Computed values

Crystal	Case	Theory	Remark	Result
gallium antimonide (GaSb)	Te-on-Sb substitution, lowest formation energy configuration for each q	HSE06	not checked against measurements	diagonal component of the isotropic elastic dipole tensor, P11 = P22 = P33 (charge state +1, EF at VBM, positive for lattice expansion) 2.0 eV
gallium phosphide (GaP)	Zr-on-Ga substitution, lowest formation energy configuration for each q	DD-r2SCAN	not checked against measurements	diagonal component of the isotropic elastic dipole tensor, P11 = P22 = P33 (charge state +1, EF at VBM, positive for lattice expansion) 8.0 eV
germanium (Ge)	substitutional vanadium, lowest formation energy configuration for each q	DD-r2SCAN	-	diagonal component of the isotropic elastic dipole tensor, P11 = P22 = P33 (charge state -1, EF at VBM, positive for lattice expansion) 2.3 eV
cadmium telluride (CdTe)	F in an interstitial position, ground-state configuration along the migration path	PBEsol	not checked against measurements	diagonal component of the isotropic elastic dipole tensor, P11 = P22 = P33 (charge state -1, EF at VBM, positive for lattice expansion) -0.8 eV